{"compound": "electron-induced ion-pair dissociation of gaseous GaBr3(CO) into CO⁺ and GaBr3⁻", "method": "CCSD(T)//ωB97X-D3(BJ)", "remark": "not checked against measurements", "thermodynamic energy threshold E_thr at 0 K [eV]": 12.26}
{"compound": "gas-phase reaction Hf(CH3O)(MeCp)2(CH3) + cyclo[CH2SiH2CH2SiH2] → Hf(CH2SiH2CH2SiH2CH3)(CH3O)(MeCp)2", "system": "second reactant: a molecular model of a carbosilane ring of two Si; surface modeled: a low-k organosilicate", "method": "PW6B95-D3(BJ)//ωB97X-D3(BJ)", "remark": "not checked against measurements; another of the model's groups binds in the highest saddle, which may lie too low", "Δ‡H at 298 K (singlet PES, referenced to separated reactants) [kJ/mol]": 149.5}